## orthorhombic CuBa2GeSi2 in Fmmm, orthorhombic
r²SCAN results
unit-cell edge length a: 8.429 Å
lattice constant b: 10.04 Å
c-axis lattice parameter: 14.59 Å

## Au4GeBi2 in P21/m, (010) surface, 9.2 Å film
WC results
D(E) averaged from about 0.2 eV below to about 0.2 eV above E_F: 0.389 states/eV per atom

## (001)-oriented orthorhombic Pt3La3P2 surface in Cmcm, orthorhombic, film 7.7 angstroms in thickness
r2SCAN+SOC results
vacuum work function: 3.85 eV

## orthorhombic HfKBr2Cl in Cmcm, orthorhombic
r²SCAN results
ΔH_f: -1.58 eV/atom

## (110)-oriented tetragonal AgPd4Ca5 surface in P4/mmm, tetragonal, film 9.9 angstroms in thickness
DFT-LDA results
D(E) averaged from about 0.2 eV below to about 0.2 eV above E_F: 0.368 states/eV per atom

## trigonal Ba2SH2 in P-3m1, trigonal
GGA-PBEsol results
stiffness matrix element C13: 25.71 GPa
stiffness matrix element C33: 62.53 GPa
stiffness matrix element C44: 21.53 GPa
Voigt-Reuss-Hill Poisson ratio ν_VRH: 0.272
longitudinal wave speed c_L in a polycrystal: 3.922 km/s
v_t (polycrystal): 2.195 km/s

## cubic GaCoGe in F-43m, cubic
DFT-LDA results
computed bandgap energy: 0.00 eV

## Pd4Au in Immm, neutral Pd-on-Au antisite, 35-atom cell
vdW-DF-cx results
D(E) averaged from about 0.4 eV below to about 0.4 eV above E_F: 1.613 states/eV per atom